First-principles data

Compound & Method & Remark & Shortest Hf–N bond length between adsorbate and surface [Å] & Shortest Hf(adsorbate)–Hf(surface) bond length [Å] & Shortest I–Hf bond length between adsorbate and surface [Å] & Shortest N–Hf bond length between adsorbate and surface [Å] & max. Hf-I bond length (adsorbate) [Å] & Internal I-H bond length of the adsorbate [Å] \\
\hline
Hf(HI)(NH)I adsorbed on the Hf/N-terminated HfN(100) surface & rev-vdW-DF2 & the program warned about an electronic state; some starts fell apart, so it may be short-lived & 2.13 & 3.07 & 3.09 & 2.10 & 2.87 & 1.89 \\